First-principles data

When In4Al2AsSb5 in P3m1, no. 156 (ε_biax = -2% in the (0001) plane) is calculated with TM, the atomic volume is 30.7 Å³ per atom.
We ran hybrid DFT (HSE06) on MgCdSi2SbAs3 in P1, no. 1 and found that its Γ-point frequency of the computational cell's topmost phonon branch is 388.2 1/cm and its formation energy referenced to the I-4 phases of MgCdSi2As4 and MgCdSi2Sb4 is 14.82 meV per atom.
We ran DFT (LDA) on BaSO4 in I41/amd, no. 141 and found that its softest optical mode frequency at q = 0 (negative if unstable) is 65.68 1/cm.
When Hf2TiSe4Te2 in C2/m, no. 12 is calculated with rev-vdW-DF2, the calculated band gap is 0.00 eV.